Simulation summary

gaseous BH(NH2) (name: amidohydridoboron) was studied in binary-encounter-Bethe (BEB) theory on Hartree-Fock orbitals with an ωB97M-V threshold (remark: not checked against measurements), where its k_iz (Maxwellian, T_e = 2 eV) equals 3.1e-16 m³/s, its k_iz (Maxwellian, T_e = 3 eV) equals 1.8e-15 m³/s, its k_iz (Maxwellian, T_e = 5 eV) equals 8.8e-15 m³/s and its k_iz (Maxwellian, T_e = 10 eV) equals 3.9e-14 m³/s.
Within rev-vdW-DF2, Al(CH3CH(CH2)CH3)2(Me-amd) adsorbed on Al-terminated θ-CuAl2(001) (Me-amd: N,N'-dimethylacetamidinate) is found to have a shortest interfacial N–Al bond, adsorbate N to surface Al of 1.96 angstrom, a shortest interfacial C–Al bond, adsorbate C to surface Al of 2.12 angstrom, a longest Al-C bond length in the adsorbate of 2.52 angstrom, a maximum C–C bond distance in the adsorbate of 1.54 angstrom, a length of the Al–N bond in the adsorbed state of 1.99 angstrom and a longest C-N bond length in the adsorbate of 1.54 angstrom.
gaseous Si(O)H2⁻ (doublet, anion of: dihydridooxosilicon) was studied in ωB97X-D3(BJ), where its silicon–oxygen distance equals 1.569 angstrom, its centre-to-ligand Si–H distance equals 1.533 angstrom, its angle H-Si-H equals 102 deg and its hydrogen–silicon–oxygen angle equals 116 deg.
Within optB88-vdW//r2SCAN+rVV10, tricarbonyl(trimethylenemethane)ruthenium adsorbed on a full inhibitor layer of pivalic acid (bound by tBuCOOH → C5H9O2* + ½ H2; 3.4 per nm²), less one molecule per cell, on clean Cu(111) surface (in-plane cell area 1.48 nm²) (remark: not checked against measurements; the inhibitors move aside, over an unknown barrier) is found to have a molecular E_ads, negative for exothermic adsorption of -0.47 eV.
gaseous GaH3(SMe2) (name: (dimethyl sulfide)trihydridogallium) was studied in ωB97M-V without VV10//ωB97X-D3(BJ), where its dipole moment μ equals 4.37 D.
Within rev-vdW-DF2, C6H6 on Si-terminated t-MoSi2(112) (slab cell with a surface area of 1.24 nm²) (remark: not checked against measurements; the surface itself rearranges; a forced packing, past saturation) is found to have an integral adsorption energy per adsorbate at 3.2 nm⁻² (negative if bound) of 0.83 eV.
the Σ9 (552)/(-1-12)[1-10] asymmetric tilt grain boundary in bcc Nb was studied in RPBE (remark: not checked against measurements), where its work of separation per unit area equals 3.30 J m-2.
Within transition-state theory on CCSD(T)//PBE0-D3(BJ), the gas-phase reaction MnCp2 + H2O → MnCp(OH) + CpH (remark: not checked against measurements; the saddle lies below the separated products; a ground state's spin is unsure; the barrier from the reactants' complex may be much higher) is found to have a log10 of the pseudo-first-order rate coefficient (s⁻¹) at 200 °C under 100 Pa of the co-reactant of -2.4, a log10 of the pseudo-first-order rate coefficient (s⁻¹) at 300 °C under 100 Pa of the co-reactant of -1.5 and a log10 of the pseudo-first-order rate coefficient (s⁻¹) at 400 °C under 100 Pa of the co-reactant of -1.0.
the reaction TiCpCl3(g) + 15/2 [AlH(CH3)2]2(g) → Al3Ti(s) + AlCp(g) + 10 Al(CH3)3(g) + AlCl3(g) + 15/2 H2(g) was studied in optB88-vdW//rev-vdW-DF2 (remark: this method missed its lab check, putting depositions too far uphill), where its electronic reaction energy ΔE_r equals 6.63 eV, its reaction free energy at 200 °C with each gas at 1 bar equals -1.37 eV, its reaction free energy at 300 °C with each gas at 1 bar equals -2.89 eV and its reaction free energy at 400 °C with each gas at 1 bar equals -4.41 eV.
Within RPBE ΔSCF on r2SCAN+rVV10 geometries, a surface Al atom (bonded to 6 Ru and 3 Al, and to Cl of the adsorbate; level with the adsorbate-free surface's top heavy atom) beside reacted HfCl4 (split into Cl3Hf (on Al and Ru) and Cl (on Al and Ru)) on bare RuAl(110) (coverage 1.00 per nm²) (remark: its lab check passed, but had no case like this; its calibration, in a metal, may not carry over; other products may be lower) is found to have an Al 2p3/2 core-level binding energy (CLBE, Fermi-level reference, aligned to one measured peak) of 72.48 eV.
Within PBEsol on r2SCAN+rVV10 geometries, polar orthorhombic Pca2₁ HfO2 with a proton bound to O at the 180° domain wall on (010) (opposite tetragonal distortion in the two domains, polar layers in registry, Pbca at the wall, q = +1, defect at (0.25, 0.75, 0.25) in the paraelectric parent cell, 3-fold O site, areal defect density 1/(53 Å²)) (remark: not checked against measurements; uncorrected for its images' field, which can attract the wall) is found to have a trapping energy of the defect at the domain wall, positive if attractive of 0.014 eV and an absolute value of the defect energy difference between the two domains of 0.000 eV.
Within DD-PBE0 on HSE06 geometries, a Co-for-Ga substitution in monoclinic gallium(III) oxide (charge +1, spin 1/2, on the Ga site with 6 O at a mean 2.00 Å, about Cs symmetry, nucleus: Ga with 4 O at 1.83 to 1.91 Å, 3.4 Å from the atom with the most spin, mean of 2 alike) is found to have a ⁶⁹Ga quadrupolar coupling constant C_Q of 21.6 MHz and a Voronoi atomic spin population ρ of 0.001 electrons.
the reaction of adsorbed WOF4 with adsorbed SiH3 to form adsorbed WOF3 and SiH3F on W(110) was studied in r2SCAN+rVV10//rev-vdW-DF2 (remark: the same calculation in rev-vdW-DF2 missed its lab check), where its energy barrier measured from the isolated adsorbed reactants equals 0.59 eV.
Within RPBE, the N-terminated rock-salt TaN(111) / C54 TiSi2(001) junction (listed from the bottom up, matched at 7:3 surface cells, strained by up to 0.3%, each crystal's close-packed rows turned from the last one's by 18°, with a the shortest axis and c the longest) (remark: the same calculation in r2SCAN missed its lab check; an idealized interface) is found to have a work of adhesion between TaN (bottom) and TiSi2 (top) of 0.88 J m-2.
Within B2GP-PLYP-D3(BJ)//ωB97X-D3(BJ), the N2⁺ + Ni(CO)3 + 2e⁻ fragmentation channel of gas-phase Ni(CO)3(N2) under electron impact (remark: not checked against measurements) is found to have a 0 K thermochemical threshold energy of 16.27 eV.
hexafluorobutadiene adsorbed on fluorinated monoclinic HfO2(-111), with 18.3 F per nm² (undissociated, 0.76 molecules/nm²) was studied in ωB97M-V//r2SCAN+rVV10 (remark: not checked against measurements; the surface is metastable, as it has a lower form), where its binding energy to the surface (negative if bound) equals -0.65 eV.
Within ωB97M-V//ωB97X-D3(BJ), the silylation channel of the gas-phase Al(CH3)3 + SiH4 reaction leading to Al(SiH3)(CH3)2 + CH4 (remark: not checked against measurements) is found to have a ΔH‡(298 K) relative to separated reactants on the singlet surface of 135.3 kJ/mol.
Within ωB97M-V without VV10//ωB97X-D3(BJ), gaseous YS (name: yttrium monosulfide) (remark: not checked against measurements) is found to have a rotationally averaged electronic polarisability in the static limit of 23.8 Å3.
gaseous IrOCl3⁺ (doublet, cation of: trichlorooxoiridium) was studied in ωB97X-D3(BJ), where its largest ∠Cl–Ir–O equals 119 deg.
Within hybrid DFT (HSE06), P on Si's site next to interstitial H in beta-Si3N4 in P63/m (charge +1, spin 1/2, about C1 symmetry, nucleus: N with 1 P at 1.66 Å and 2 Si at 1.79 Å, 2.47 Å from the atom with the most spin) (remark: this charge is never the stable one) is found to have an isotropic ¹⁴N hfcc of 4.05 MHz, a ¹⁴N dipolar HFCC A_dip (A∥ = A_iso + 2A_dip) of 2.04 MHz, a ¹⁴N nuclear quadrupole coupling constant of -3.19 MHz, a quadrupolar asymmetry parameter η_Q of 0.63, a Voronoi atomic spin population ρ of 0.031 electrons and a N_s↑ − N_s↓ in the atom's PAW sphere of 0.002 electrons.
the etch reaction of Si(SiH3)2(OH)-SiH3 with NH4⁺/F⁻ (silicon cluster model, Si-Si bond breaking, aqueous) (direct mechanism without adduct formation, not the lowest-energy route found, 3 extra explicit waters, 1 mol L⁻¹ pre-associated etchant) was studied in ωB97M-V/SMD//B3LYP-D4 (remark: this method missed its lab check; rough, as a constrained structure stands in for a saddle), where its activation free energy at 25 °C (largest rise from the reactants or any earlier minimum) equals 72.2 kJ/mol.
the gas-phase dissociative electron attachment e⁻ + GeCl2(NEt2) → GeCl2 + NEt2⁻ was studied in B2GP-PLYP-D3(BJ)//ωB97X-D3(BJ) (remark: not checked against measurements), where its 0 K thermochemical threshold energy equals 0.65 eV.
Within DFT (r2SCAN), InGaZnO4 (R3m) with Ta on 25% of the Ga sites (3.1×10²¹ cm⁻³) (crystal with Ga and Zn in separate layers, periodic array of neutral dopants, at the undoped r2SCAN lattice, no spin-orbit coupling) (remark: not checked against measurements; the band is ill-defined, so it's taken as rigid; dopant states pin the Fermi level, so the carrier count is an estimate) is found to have a Fermi energy measured from the bottom of the conduction band of 2.204 eV.
Within HSE06-D3(BJ)//r2SCAN+rVV10, the etch reaction NiCl2(s) + NMe3(g) → NiCl2(NMe3)(g) of bulk solid NiCl2 in R-3m (remark: only r2SCAN+rVV10 has a lab check's verdict) is found to have an overall reaction energy per atom removed of 1.17 eV.
one added water molecule (whole or as two hydroxyls) in amorphous In-Zn oxide (In:Zn = 2:1) (at a site beside a void where it rests at charge 0 as two hydroxyls, with O bonded to Zn at 2.05 Å, In at 2.16 Å, In at 2.22 Å, and O bonded to Zn at 1.93 Å, In at 2.12 Å, Fermi level at the conduction band minimum, against water vapour) was studied in HSE06 (relaxed in HSE06) (remark: a learned potential made the glass; not checked against measurements, and a related check on crystals missed; without dispersion; one site in one model; the glass itself moved as HSE06 relaxed it), where its charged-state formation energy (q = 0) equals -0.88 eV.
Ge/Ti co-substituted Pca2₁ Hf0.5Zr0.5O2 (Ge on 6.25% of cation sites, Ti on 6.25% of cation sites) (zero stress, single Hf14Zr14Ge2Ti2O64 SQS, single domain, axis 1 ∥ long axis, axis 3 ∥ P (fluorite reference)) was studied in DFT-LDA (remark: not checked against measurements; uncertain, as one strain is very soft), where its d31 equals -5.8 pm/V, its d32 equals -2.7 pm/V, its d15 equals -5.1 pm/V and its d24 equals 11.5 pm/V.
Within r2SCAN-D4//PBE0-D3(BJ), the gas-phase reaction CrO2Cl2 + NH3 → CrO2Cl(NH2) + HCl (remark: not checked against measurements) is found to have an enthalpy of reaction at 298 K of 24.7 kJ/mol.
Within DFT (r2SCAN), an In atom (bonded to 5 O; 3.17 Å from the defect) at an O vacancy holding one H (charge +1; as H on metal; the missing O was bonded to 3 In and 1 Ga; nearest metals Ga at 1.7 Å, In at 2.3 Å, In at 2.6 Å, In at 2.7 Å and In at 3.3 Å) in amorphous In-Ga-Zn oxide (In:Ga:Zn = 3:1:1) (remark: such values missed their lab check, which had only other elements; a learned potential made the glass) is found to have an indium-115 quadrupolar coupling C_Q of 229 MHz and a η_Q of 0.45.
A H interstitial defect in zinc blende silicon carbide (3C polytype, charge 0, spin 1/2, about Cs symmetry, nucleus: H with 1 C at 1.08 Å and 1 Si at 1.66 Å, part of the defect, 1.66 Å from the atom with the most spin) was studied in PBEsol on HSE06 geometries (remark: this charge is never the stable one; the cell is far too small for this state), where its A_iso(¹H) equals -2.00 MHz, its ¹H anisotropic hyperfine constant b (A∥ = a + 2b) equals 3.04 MHz and its Voronoi atomic spin population ρ equals 0.013 electrons.
the aluminum–lanthanum neutral-atom pair in isolation (pair energy minus the sum of the isolated-atom energies, lowest state found) was studied in scalar-relativistic PBE0 (remark: not checked against measurements), where its pair interaction energy at an interatomic distance of 2 Å equals 1.589 eV, its pair interaction energy at an interatomic distance of 2.2 Å equals -0.229 eV and its pair interaction energy at an interatomic distance of 2.4 Å equals -1.123 eV.
An F atom (bonded to C of the surface) of reacted F2 (split into CH3F (with CH3 from the slab, with no bond to the surface) and F (on Si)) on CH3-functionalized α-cristobalite SiO2(101) with 4.9 Si–CH3 sites/nm² (surface coverage 0.61 nm⁻²) was studied in r2SCAN on r2SCAN+rVV10 geometries (remark: other products may be lower), where its net Bader charge of the fluorine atom in the ground state equals -0.68 e, its Bader charge on F in the core-hole state, including the charge of the hole equals 0.07 e and its adsorbate's uptake of Bader electrons in response to core ionisation (overstates the charge transfer) equals 0.26.
gas-phase ligand exchange between ZrCl4 and AlI3 to form ZrCl3I and AlClI2 was studied in collision-limit rate theory on ωB97M-V//ωB97X-D3(BJ) (remark: not checked against measurements; no saddle was found, and the real rate may be far lower), where its upper bound on log10(k_∞/cm³ molecule⁻¹ s⁻¹) at 100 °C equals -9.9, its upper bound on log10(k_∞/cm³ molecule⁻¹ s⁻¹) at 200 °C equals -9.8, its upper bound on log10(k_∞/cm³ molecule⁻¹ s⁻¹) at 300 °C equals -9.7 and its upper bound on log10(k_∞/cm³ molecule⁻¹ s⁻¹) at 400 °C equals -9.7.